DFT results

[r2SCAN meta-GGA] tetragonal GaInN₄Sc₂ (No. 99): average volume per atom = 11.4 Å³ per atom
[PET-MAD-S 1.6 (machine-learned potential)] BaScPd2Ga2 (P-3m1) (remark: without LO-TO splitting): highest Γ-point phonon frequency = 208 cm-1